We ran DD-PBE0 on HSE06 geometries on a magnesium–vacancy defect pair (MgB–VN) in h-boron nitride (at the measured lattice, charge -1, spin 1/2, about Cs symmetry) and found that its total net spin on boron atoms is 0.75 electrons, its total net spin on magnesium atoms is 0.09 electrons and its total net spin on nitrogen atoms is 0.16 electrons. When a boron–magnesium defect pair (BSi–MgSi) in 4H-silicon carbide (4H polytype, charge -1, spin 1, on the quasi-cubic site of Si and the quasi-cubic site of Si, about C1 symmetry) is calculated with PBEsol on HSE06 geometries (remark: the ground state is unsure), the total net spin on boron atoms is 0.01 electrons, the total net spin on carbon atoms is 1.76 electrons, the total net spin on magnesium atoms is 0.09 electrons and the total net spin on silicon atoms is 0.14 electrons.